With r2SCAN+U+rVV10 shifted to the HSE06 gap, we obtain for C4H14N2O10S2V in P-1 an onset of direct absorption at 1 per μm of 6.08 eV, a calculated onset above band gap of 1.81 eV, an onset of direct absorption at 10 per μm of 7.10 eV, a direct absorption at 589 nm of 0.00 per μm and an efficiency of an ideal solar cell 0.5 μm thick by direct absorption of 0.0 %.